Simulation summary

DFT-r2SCAN gives O-site F in bixbyite scandia (defect charge of +1) (remark: such values missed their lab check, which had only other elements) a Sc 2p core-electron binding energy shift ΔCEBE referenced to defect-free bulk (initial-state model, mean of 2 atoms at a distance of 2.2 Å from the defect centre) of 0.38 eV and a Sc 2p core-electron binding energy shift ΔCEBE referenced to defect-free bulk (initial-state model, mean of 2 atoms at a distance of 2.3 Å from the defect centre) of 0.42 eV.